DFT-r2SCAN run on Ni at the Σ13 (31-40)[0001] symmetric tilt grain boundary in hcp Ru, substituting for Ru 3.0 Å from the boundary plane, one solute atom per 0.83 nm² (remark: this method missed its lab check) finished: E_seg vs. substitutional solute in bulk Ru (E_seg < 0: segregation favored) = -0.14 eV